zinc silicon nitride (ZnSiN2) (R3m, no. 160) | PBEsol (remark: doubtful) | mean electronic relative permittivity: 6.102
Al3N4Sc (P3m1, no. 156), under 8 GPa | LDA | mean electronic relative permittivity: 5.274 | long-wavelength refractive index (mean over directions): 2.296 | birefringence (extraordinary less ordinary index): -0.011
alpha-gallium nitride | PBEsol | mean electronic relative permittivity: 6.059 | long-wavelength refractive index (mean over directions): 2.462; vs measured: electronic permittivity = 5.35 (hexagonal, 298 K), refractive index = 2.6 (wurtzite, at 360 nm, near band-gap wavelength)
AlInN2 (P3m1, no. 156), (11-20) biaxial strain, ε = +2% | PBEsol (remark: doubtful) | mean electronic relative permittivity: 6.788
bismuth scandate (BiScO3) (P3m1, no. 156) | LDA | mean electronic relative permittivity: 6.989
Ba2O6TiZr (Fm-3m, no. 225), under 20 GPa | PBE | mean electronic relative permittivity: 5.588
AsMgNa (P4/nmm, no. 129), uniaxial [100] strain of -1.5%, laterally clamped | PBEsol (remark: doubtful) | mean electronic relative permittivity: 8.182 | long-wavelength refractive index (mean over directions): 2.861
CdTe2Zn (P-4m2, no. 115), uniaxial [001] strain of +1.6%, laterally clamped | PBE (remark: doubtful) | mean electronic relative permittivity: 9.922 | long-wavelength refractive index (mean over directions): 3.150